First-principles data

When the reaction O-H* + GaMe3 → O-GaMe2* + CH4 (GaMe3 = trimethylgallium) at a full inhibitor layer of (dimethylamino)trimethylsilane (bound by SiMe3(NMe2) + H* → SiC3H9* + C2H7N; 2.5 per nm²), less one molecule per cell, on amorphous HfO2 with 6.7 OH per nm² (1.19 nm² cell, gas at 10 Pa) is calculated with transition-state theory on ωB97M-V//r²SCAN+rVV10 (remark: not checked against measurements; one patch of a glass that a learned potential made; with estimated vibrations), the Arrhenius activation energy of the surface reaction starting from the adsorbed state at 250 °C is 0.52 eV, the lg(k/s⁻¹) for the reaction starting from the adsorbed state, 250 °C is 8.1, the log10(k_−1/s⁻¹) for the reverse step at 250 °C is -8.1, the EA (Arrhenius) for volatile product desorption at 250 °C is 0.20 eV, the log10 of the rate coefficient for desorption of the gaseous product in s⁻¹ at 250 °C is 10.7 and the log10 of the reaction probability at 250 °C is -0.8.

We ran transition-state theory on r²SCAN+rVV10 on the reaction [C4H9S]* + ZrCp(NMe2)3 → NMe2* + [C4H9S]Zr(C5H5)(NMe2)2 (ZrCp(NMe2)3 = (cyclopentadienyl)tris(dimethylamido)zirconium) at a full inhibitor layer of butanethiol (bound by BuSH → C4H9S* + ½ H2; 5.6 per nm²), less one molecule per cell, on bare TiN(100) (1.78 nm² cell, gas at 10 Pa) (remark: not checked against measurements; from a constrained structure, not a true saddle; its electronic state is in doubt; the final products' energy is unknown; the reference layer relaxed to a lower form; with estimated vibrations) and found that its log10 of the net turnover frequency in s⁻¹ at 150 °C, neglecting competing reactions is -53.9, its log10 of the net turnover frequency in s⁻¹ at 250 °C, neglecting competing reactions is -44.9 and its log10 of the net turnover frequency in s⁻¹ at 350 °C, neglecting competing reactions is -38.8.

When tricarbonyl(trimethylenemethane)ruthenium adsorbed on a full inhibitor layer of butylamine (bound by BuNH2 → C4H10N* + ½ H2; 2.5 per nm²) on bare Ru(0001) (1.57 nm² cell, gas at 10 Pa) is calculated with transition-state theory on rev-vdW-DF2//r²SCAN+rVV10 (remark: not checked against measurements; it binds more strongly between the inhibitors; with estimated vibrations), the log10 of the equilibrium site occupancy (fraction of sites) by the intact molecule at 250 °C, neglecting reactions is -9.4.

We ran transition-state theory on optB88-vdW//r²SCAN+rVV10 on the reaction Mo(MeCp)(CO)2(NO) → Mo(MeCp)(CO)(NO)* + CO (Mo(MeCp)(CO)2(NO) = dicarbonyl(methylcyclopentadienyl)(nitrosyl)molybdenum) at a full inhibitor layer of acetic acid (bound by AcOH + OH* → C2H3O2* + H2O; 3.4 per nm²) on amorphous SiO2 with 4.1 OH per nm² (1.45 nm² cell, gas at 10 Pa) (remark: not checked against measurements; an unconfirmed saddle; one patch of a glass that a learned potential made; the separated products may be too high; the slab has a lower form; with estimated vibrations) and found that its log10 of the net turnover frequency in s⁻¹ at 150 °C, neglecting competing reactions is -14.3, its log10 of the net turnover frequency in s⁻¹ at 250 °C, neglecting competing reactions is -12.0 and its log10 of the net turnover frequency in s⁻¹ at 350 °C, neglecting competing reactions is -10.4.